Computed values

When melt-quenched amorphous Ge29Sb12Se37S22 is calculated with r2SCAN+rVV10 (remark: a learned potential made the glass), the mass density ρ_m is 4.264 g/cm^3, the elastic modulus is 22.293 GPa, the mean coordination number (MCN) is 2.730, the average nearest-neighbor bond length is 2.422 angstrom and the ΔE_f is -0.197 eV/atom. We ran r2SCAN+rVV10 on melt-quenched amorphous Ge5As11Se84 (remark: a learned potential made the glass) and found that its mass density ρ_m is 4.284 g/cm^3, its elastic modulus is 13.182 GPa, its mean coordination number (MCN) is 2.213, its average nearest-neighbor bond length is 2.385 angstrom and its ΔE_f is 0.015 eV/atom.